crystal  space group  case  method  surface energy [J/m2]
AlN  F-43m  (110) surface, 9.2 Å film  LDA  2.6
Nb4CN (010)  #11  7.8 Å thick film  PET-OMAD-S (machine-learned potential)  2.8
ThNiIn (10-10)  #189  6.3 Å thick film  r2SCAN  1.5
Sn3Se2Te  Immm  (100) surface, 8.7 Å film  PBE  0.1